amorphous phase of InGaZnO4 (270 K/ps quench), Ga atom (bonded to 4 O and 1 H; to 4 O without the defect; 2.03 Å from the defect) at interstitial H (charge -1; as H on metal; nearest metals Ga at 1.6 Å, Ga at 2.0 Å, In at 2.6 Å, Zn at 3.5 Å and Zn at 3.5 Å) by r²SCAN (remark: not checked against measurements; a learned potential made the glass; usually not the lowest form at this charge; without the cell's charged background, about 0.2 eV higher per unit of positive charge; with the core hole its sign may differ) -> ΔEB(Ga 1s, initial state) with respect to the pristine-film Ga average 0.12 eV, initial-state gallium 1s core-electron binding energy minus that of the same atom without the defect -0.03 eV